Au on Si's site in beta-Si3N4 (space group P63/m) (charge -3, Au relaxed off the site, no free-carrier scattering, 1e20 defects/cm³) was studied in PBEsol (partly with r²SCAN force constants) + T-matrix and Boltzmann transport (remark: the same calculation in r2SCAN missed its lab check on dopants that give free carriers; the defect's scattering is probably a little low; this method makes the pure crystal's conductivity far too high), where its average rate of phonon scattering by defects at 2 THz equals 310 ns⁻¹, its average rate of phonon scattering by defects at 3 THz equals 470 ns⁻¹, its average rate of phonon scattering by defects at 4 THz equals 250 ns⁻¹, its average rate of phonon scattering by defects at 6 THz equals 230 ns⁻¹, its average rate of phonon scattering by defects at 8 THz equals 240 ns⁻¹ and its average rate of phonon scattering by defects at 12 THz equals 220 ns⁻¹.
Within HSE06 (partly with r²SCAN force constants) + T-matrix and Boltzmann transport, Be on Al's site in wurtzite AlN (space group P63mc) (charge -1, no free-carrier scattering, 1e20 defects/cm³) (remark: the same calculation in r2SCAN missed its lab check on dopants that give free carriers; the defect's scattering is probably a little low) is found to have an average rate of phonon scattering by defects at 2 THz of 0.089 ns⁻¹, an average rate of phonon scattering by defects at 3 THz of 0.49 ns⁻¹, an average rate of phonon scattering by defects at 4 THz of 1.6 ns⁻¹, an average rate of phonon scattering by defects at 6 THz of 8.6 ns⁻¹, an average rate of phonon scattering by defects at 8 THz of 50 ns⁻¹ and an average rate of phonon scattering by defects at 12 THz of 100 ns⁻¹.
A Nb-for-In substitution in indium phosphide (charge q = 0, 2S = 2, n_def = 1×10²⁰ cm⁻³) was studied in r²SCAN + T-matrix and Boltzmann transport (remark: this method missed its lab check; leaves out scattering by the defect's spin or reorientation), where its average rate of phonon scattering by defects at 0.5 THz equals 0.017 ns⁻¹, its average rate of phonon scattering by defects at 1 THz equals 0.41 ns⁻¹, its average rate of phonon scattering by defects at 1.5 THz equals 4.1 ns⁻¹, its average rate of phonon scattering by defects at 2 THz equals 23 ns⁻¹ and its average rate of phonon scattering by defects at 3 THz equals 40 ns⁻¹.
Within PBEsol (partly with r²SCAN force constants) + T-matrix and Boltzmann transport, Zr on Ge's site in diamond-cubic Ge (space group Fd-3m) (neutral, Zr relaxed off the site, 1e20 defects/cm³) (remark: the same calculation in r2SCAN missed its lab check; from a small supercell, whose images affect the defect strongly; the host's gap nearly or wholly closes in this functional) is found to have an average rate of phonon scattering by defects at 0.5 THz of 0.19 ns⁻¹, an average rate of phonon scattering by defects at 1 THz of 4.2 ns⁻¹, an average rate of phonon scattering by defects at 1.5 THz of 84 ns⁻¹, an average rate of phonon scattering by defects at 2 THz of 110 ns⁻¹, an average rate of phonon scattering by defects at 3 THz of 74 ns⁻¹ and an average rate of phonon scattering by defects at 4 THz of 83 ns⁻¹.
Within r²SCAN + T-matrix and Boltzmann transport, Zn at an interstitial site in zinc-blende Ge0.5Si0.5 (space group F-43m, cubic) (ordered host, 1×10²⁰ defects per cm³ in charge state 0) (remark: this method missed its lab check; the real, disordered material conducts heat much less well) is found to have an average rate of phonon scattering by defects at 0.5 THz of 0.019 ns⁻¹, an average rate of phonon scattering by defects at 1 THz of 0.41 ns⁻¹, an average rate of phonon scattering by defects at 1.5 THz of 4.1 ns⁻¹, an average rate of phonon scattering by defects at 2 THz of 71 ns⁻¹, an average rate of phonon scattering by defects at 3 THz of 75 ns⁻¹ and an average rate of phonon scattering by defects at 4 THz of 58 ns⁻¹.
F on P's site in zinc-blende AlP (space group F-43m) (neutral, F relaxed off the site, like an interstitial beside a vacancy, 1e20 defects/cm³) was studied in PBEsol (partly with r²SCAN force constants) + T-matrix and Boltzmann transport (remark: the same calculation in r2SCAN missed its lab check), where its average rate of phonon scattering by defects at 1 THz equals 0.48 ns⁻¹, its average rate of phonon scattering by defects at 1.5 THz equals 3.7 ns⁻¹, its average rate of phonon scattering by defects at 2 THz equals 30 ns⁻¹, its average rate of phonon scattering by defects at 3 THz equals 96 ns⁻¹, its average rate of phonon scattering by defects at 4 THz equals 92 ns⁻¹ and its average rate of phonon scattering by defects at 6 THz equals 170 ns⁻¹.
Within r²SCAN + T-matrix and Boltzmann transport, an Ag-for-Ga substitution in gallium nitride (q = -2, n_def = 1 × 10²⁰ cm⁻³, no scattering by free carriers) (remark: this method missed its lab check on dopants that give free carriers; the defect's scattering is probably a little low) is found to have an average rate of phonon scattering by defects at 1 THz of 0.19 ns⁻¹, an average rate of phonon scattering by defects at 1.5 THz of 2.0 ns⁻¹, an average rate of phonon scattering by defects at 2 THz of 160 ns⁻¹, an average rate of phonon scattering by defects at 3 THz of 39 ns⁻¹, an average rate of phonon scattering by defects at 4 THz of 64 ns⁻¹ and an average rate of phonon scattering by defects at 6 THz of 78 ns⁻¹.
Within HSE06 (partly with r²SCAN force constants) + T-matrix and Boltzmann transport, a Fe-for-Ga substitution in alpha-gallium oxide (charge q = 0, 2S = 5, n_def = 1×10²⁰ cm⁻³) (remark: the same calculation in r2SCAN missed its lab check; leaves out scattering by the defect's spin or reorientation) is found to have an average rate of phonon scattering by defects at 1.5 THz of 0.038 ns⁻¹, an average rate of phonon scattering by defects at 2 THz of 0.13 ns⁻¹, an average rate of phonon scattering by defects at 3 THz of 0.85 ns⁻¹, an average rate of phonon scattering by defects at 4 THz of 3.5 ns⁻¹, an average rate of phonon scattering by defects at 6 THz of 2.9 ns⁻¹ and an average rate of phonon scattering by defects at 8 THz of 7.9 ns⁻¹.
Within HSE06 (partly with r²SCAN force constants) + T-matrix and Boltzmann transport, Ge on Sb's site in AlSb (space group F-43m) (charge -1, no free-carrier scattering, 1e20 defects/cm³) (remark: the same calculation in r2SCAN missed its lab check on dopants that give free carriers; the defect's scattering is probably a little low) is found to have an average rate of phonon scattering by defects at 0.5 THz of 0.011 ns⁻¹, an average rate of phonon scattering by defects at 1 THz of 0.21 ns⁻¹, an average rate of phonon scattering by defects at 1.5 THz of 1.6 ns⁻¹, an average rate of phonon scattering by defects at 2 THz of 6.9 ns⁻¹ and an average rate of phonon scattering by defects at 3 THz of 20 ns⁻¹.
Interstitial Ni in diamond cubic Si (space group Fd-3m) (neutral, 1e20 defects/cm³) was studied in HSE06 (partly with r²SCAN force constants) + T-matrix and Boltzmann transport (remark: the same calculation in r2SCAN missed its lab check; rough, as an atom is too loosely held to be harmonic), where its average rate of phonon scattering by defects at 1 THz equals 19 ns⁻¹, its average rate of phonon scattering by defects at 1.5 THz equals 0.89 ns⁻¹, its average rate of phonon scattering by defects at 2 THz equals 2.8 ns⁻¹, its average rate of phonon scattering by defects at 3 THz equals 49 ns⁻¹, its average rate of phonon scattering by defects at 4 THz equals 90 ns⁻¹ and its average rate of phonon scattering by defects at 6 THz equals 130 ns⁻¹.
Within HSE06 (partly with r²SCAN force constants) + T-matrix and Boltzmann transport, an As-for-N substitution in cubic boron nitride (space group F-43m, cubic) (q = +2, n_def = 1 × 10²⁰ cm⁻³, no scattering by free carriers) (remark: the same calculation in r2SCAN missed its lab check on dopants that give free carriers; the defect's scattering is probably a little low; rough, as its electronic state depends on the k-points; the force constants are rough) is found to have an average rate of phonon scattering by defects at 3 THz of 1.3 ns⁻¹, an average rate of phonon scattering by defects at 4 THz of 5.6 ns⁻¹, an average rate of phonon scattering by defects at 6 THz of 210 ns⁻¹, an average rate of phonon scattering by defects at 8 THz of 450 ns⁻¹, an average rate of phonon scattering by defects at 12 THz of 180 ns⁻¹ and an average rate of phonon scattering by defects at 16 THz of 190 ns⁻¹.
A vanadium substitutional in cubic diamond (carbon) (q = -1, S = 2/2, without phonon–carrier scattering, n_def = 1×10²⁰ cm⁻³) was studied in r²SCAN + T-matrix and Boltzmann transport (remark: this method missed its lab check on dopants that give free carriers; leaves out scattering by the defect's spin or reorientation), where its average rate of phonon scattering by defects at 4 THz equals 1.8 ns⁻¹, its average rate of phonon scattering by defects at 6 THz equals 59 ns⁻¹, its average rate of phonon scattering by defects at 8 THz equals 310 ns⁻¹, its average rate of phonon scattering by defects at 12 THz equals 76 ns⁻¹, its average rate of phonon scattering by defects at 16 THz equals 170 ns⁻¹ and its average rate of phonon scattering by defects at 24 THz equals 120 ns⁻¹.
Within HSE06 (partly with r²SCAN force constants) + T-matrix and Boltzmann transport, a Cu-for-In substitution in bixbyite indium oxide (space group Ia-3, cubic) (1×10²⁰ uncharged defects per cm³ on S6 indium positions, spin state with 2S = 2) (remark: the same calculation in r2SCAN missed its lab check; leaves out scattering by the defect's spin or reorientation) is found to have an average rate of phonon scattering by defects at 0.5 THz of 0.0090 ns⁻¹, an average rate of phonon scattering by defects at 1 THz of 0.13 ns⁻¹, an average rate of phonon scattering by defects at 1.5 THz of 0.59 ns⁻¹, an average rate of phonon scattering by defects at 2 THz of 1.8 ns⁻¹, an average rate of phonon scattering by defects at 3 THz of 20 ns⁻¹ and an average rate of phonon scattering by defects at 4 THz of 31 ns⁻¹.
A Bi-for-Mg substitution in magnesium oxide (q = +1, n_def = 1 × 10²⁰ cm⁻³, no scattering by free carriers) was studied in HSE06 (partly with r²SCAN force constants) + T-matrix and Boltzmann transport (remark: the same calculation in r2SCAN missed its lab check on dopants that give free carriers; the defect's scattering is probably a little low), where its average rate of phonon scattering by defects at 2 THz equals 10 ns⁻¹, its average rate of phonon scattering by defects at 3 THz equals 320 ns⁻¹, its average rate of phonon scattering by defects at 4 THz equals 240 ns⁻¹, its average rate of phonon scattering by defects at 6 THz equals 100 ns⁻¹, its average rate of phonon scattering by defects at 8 THz equals 160 ns⁻¹ and its average rate of phonon scattering by defects at 12 THz equals 220 ns⁻¹.
Within HSE06 (partly with r²SCAN force constants) + T-matrix and Boltzmann transport, a Sn-for-Al substitution in aluminum arsenide (q = +1, n_def = 1 × 10²⁰ cm⁻³, no scattering by free carriers) (remark: the same calculation in r2SCAN missed its lab check on dopants that give free carriers; the defect's scattering is probably a little low) is found to have an average rate of phonon scattering by defects at 0.5 THz of 0.026 ns⁻¹, an average rate of phonon scattering by defects at 1 THz of 0.60 ns⁻¹, an average rate of phonon scattering by defects at 1.5 THz of 6.3 ns⁻¹, an average rate of phonon scattering by defects at 2 THz of 76 ns⁻¹, an average rate of phonon scattering by defects at 3 THz of 52 ns⁻¹ and an average rate of phonon scattering by defects at 4 THz of 33 ns⁻¹.
Within PBEsol (partly with r²SCAN force constants) + T-matrix and Boltzmann transport, Ag on C's site in 3C-SiC (space group F-43m) (charge +3, no free-carrier scattering, 1e20 defects/cm³) (remark: the same calculation in r2SCAN missed its lab check on dopants that give free carriers; the defect's scattering is probably a little low; from a small supercell, whose images affect the defect strongly) is found to have an average rate of phonon scattering by defects at 2 THz of 570 ns⁻¹, an average rate of phonon scattering by defects at 3 THz of 10 ns⁻¹, an average rate of phonon scattering by defects at 4 THz of 12 ns⁻¹, an average rate of phonon scattering by defects at 6 THz of 40 ns⁻¹, an average rate of phonon scattering by defects at 8 THz of 130 ns⁻¹ and an average rate of phonon scattering by defects at 12 THz of 150 ns⁻¹.
Within r²SCAN + T-matrix and Boltzmann transport, an O-for-As substitution in indium arsenide (q = +1, n_def = 1 × 10²⁰ cm⁻³, no scattering by free carriers) (remark: this method missed its lab check on dopants that give free carriers; the defect's scattering is probably a little low; the host's gap nearly or wholly closes in this functional; rough, as an atom is too loosely held to be harmonic) is found to have an average rate of phonon scattering by defects at 0.5 THz of 15 ns⁻¹, an average rate of phonon scattering by defects at 1 THz of 21 ns⁻¹, an average rate of phonon scattering by defects at 1.5 THz of 39 ns⁻¹ and an average rate of phonon scattering by defects at 2 THz of 69 ns⁻¹.
In on Sn's site in rutile SnO2 (space group P42/mnm) (charge -1, no free-carrier scattering, 1e20 defects/cm³) was studied in r²SCAN + T-matrix and Boltzmann transport (remark: this method missed its lab check on dopants that give free carriers; the defect's scattering is probably a little low), where its average rate of phonon scattering by defects at 1.5 THz equals 0.10 ns⁻¹, its average rate of phonon scattering by defects at 2 THz equals 0.38 ns⁻¹, its average rate of phonon scattering by defects at 3 THz equals 11 ns⁻¹, its average rate of phonon scattering by defects at 4 THz equals 15 ns⁻¹, its average rate of phonon scattering by defects at 6 THz equals 22 ns⁻¹ and its average rate of phonon scattering by defects at 8 THz equals 40 ns⁻¹.
Within PBEsol (partly with r²SCAN force constants) + T-matrix and Boltzmann transport, a F-for-O substitution in baddeleyite-type hafnium oxide (three-coordinate oxygen site, charge state +1, defect density 1 × 10^20 cm^-3, without electron-phonon scattering) (remark: the same calculation in r2SCAN missed its lab check on dopants that give free carriers; the defect's scattering is probably a little low; the host's anharmonic force constants fit less well than usual) is found to have an average rate of phonon scattering by defects at 1.5 THz of 0.36 ns⁻¹, an average rate of phonon scattering by defects at 2 THz of 1.2 ns⁻¹, an average rate of phonon scattering by defects at 3 THz of 7.5 ns⁻¹, an average rate of phonon scattering by defects at 4 THz of 19 ns⁻¹, an average rate of phonon scattering by defects at 6 THz of 33 ns⁻¹ and an average rate of phonon scattering by defects at 8 THz of 50 ns⁻¹.
Within r²SCAN + T-matrix and Boltzmann transport, Hf on Ga's site in zinc-blende GaAs (space group F-43m) (charge +1, no free-carrier scattering, 1e20 defects/cm³) (remark: this method missed its lab check on dopants that give free carriers; the defect's scattering is probably a little low) is found to have an average rate of phonon scattering by defects at 0.5 THz of 0.091 ns⁻¹, an average rate of phonon scattering by defects at 1 THz of 2.2 ns⁻¹, an average rate of phonon scattering by defects at 1.5 THz of 40 ns⁻¹, an average rate of phonon scattering by defects at 2 THz of 110 ns⁻¹, an average rate of phonon scattering by defects at 3 THz of 46 ns⁻¹ and an average rate of phonon scattering by defects at 4 THz of 12 ns⁻¹.
Within r²SCAN + T-matrix and Boltzmann transport, a Zr-for-Al substitution in alpha-alumina (q = +1, n_def = 1 × 10²⁰ cm⁻³, no scattering by free carriers) (remark: this method missed its lab check on dopants that give free carriers; the defect's scattering is probably a little low) is found to have an average rate of phonon scattering by defects at 2 THz of 1.2 ns⁻¹, an average rate of phonon scattering by defects at 3 THz of 12 ns⁻¹, an average rate of phonon scattering by defects at 4 THz of 220 ns⁻¹, an average rate of phonon scattering by defects at 6 THz of 130 ns⁻¹, an average rate of phonon scattering by defects at 8 THz of 110 ns⁻¹ and an average rate of phonon scattering by defects at 12 THz of 140 ns⁻¹.
Within r²SCAN + T-matrix and Boltzmann transport, a H-for-P substitution in gallium phosphide (1×10²⁰ cm⁻³ neutral defects, hydrogen relaxed off-site into a vacancy–interstitial-like configuration) (remark: this method missed its lab check) is found to have an average rate of phonon scattering by defects at 0.5 THz of 0.039 ns⁻¹, an average rate of phonon scattering by defects at 1 THz of 0.75 ns⁻¹, an average rate of phonon scattering by defects at 1.5 THz of 5.8 ns⁻¹, an average rate of phonon scattering by defects at 2 THz of 58 ns⁻¹ and an average rate of phonon scattering by defects at 3 THz of 74 ns⁻¹.
Within HSE06 (partly with r²SCAN force constants) + T-matrix and Boltzmann transport, a Si-for-Be substitution in α-beryllium oxide (q = +2, n_def = 1 × 10²⁰ cm⁻³, no scattering by free carriers) (remark: the same calculation in r2SCAN missed its lab check on dopants that give free carriers; the defect's scattering is probably a little low) is found to have an average rate of phonon scattering by defects at 3 THz of 0.41 ns⁻¹, an average rate of phonon scattering by defects at 4 THz of 1.6 ns⁻¹, an average rate of phonon scattering by defects at 6 THz of 13 ns⁻¹, an average rate of phonon scattering by defects at 8 THz of 70 ns⁻¹, an average rate of phonon scattering by defects at 12 THz of 85 ns⁻¹ and an average rate of phonon scattering by defects at 16 THz of 180 ns⁻¹.
Within HSE06 (partly with r²SCAN force constants) + T-matrix and Boltzmann transport, Cr on B's site in zinc-blende BP (space group F-43m) (charge +1, 2 unpaired electrons, no free-carrier scattering, 1e20 defects/cm³) (remark: the same calculation in r2SCAN missed its lab check on dopants that give free carriers; leaves out scattering by the defect's spin or reorientation; from a small supercell, whose images affect the defect strongly) is found to have an average rate of phonon scattering by defects at 1.5 THz of 0.27 ns⁻¹, an average rate of phonon scattering by defects at 2 THz of 1.0 ns⁻¹, an average rate of phonon scattering by defects at 3 THz of 18 ns⁻¹, an average rate of phonon scattering by defects at 4 THz of 430 ns⁻¹, an average rate of phonon scattering by defects at 6 THz of 98 ns⁻¹ and an average rate of phonon scattering by defects at 8 THz of 160 ns⁻¹.